m-ZrO2 (011) slab in vacuum (P21/c, 8 cation layers), ε∥ = -1.5% (biaxial), no surface passivation; r2SCAN+rVV10 (remark: not checked against measurements); in-plane normal stress of the equally strained bulk along the 5.05 Å lattice vector (positive in tension) -4.39 GPa; in-plane normal stress of the equally strained bulk transverse to the 5.05 Å lattice vector (positive in tension) -4.99 GPa; in-plane shear stress along the 5.05 Å cell axis (absolute value, bulk reference at the same strain) 0.79 GPa; in-plane surface stress τ in the direction of the 5.05 Å cell vector (positive in tension) 0.28 N/m; surface stress perpendicular to the 5.05 Å cell edge (tensile positive) 5.37 N/m; shear surface stress along the 5.05 Å cell edge (absolute value) 0.96 N/m